DFT results

ordered Al0.75In0.25O in #38 by DFT (PBEsol) (remark: doubtful: the cell and its end members may not have kept one structure) => energy of mixing from InO and AlO in the I4/mmm structure -21.05 meV/atom